Computed values

- rhombohedral Cd4ZnSe5 (R3m): r²SCAN+rVV10 lattice thermal conductivity along the most conductive direction at room temperature (BTE, r2SCAN) 4.10 W/m-K, relative increase in κ_ph at room temperature with all elements monoisotopic (r²SCAN including dispersion forces) 1.5 %
- Na4SnGe2S6 (C2): r2SCAN lattice thermal conductivity along the most conductive direction at room temperature (BTE, r2SCAN) 1.03 W/m-K